{"formula": "orthorhombic C₃H₈MgN₂O₆", "sg": "P2₁2₁2₁", "xc": "r2SCAN + SOC", "SOC-corrected r2SCAN band gap [eV]": 5.50}
{"formula": "(HCl)(HI)", "sg": "Cm", "xc": "r2SCAN + SOC", "SOC-corrected r2SCAN band gap [eV]": 4.04}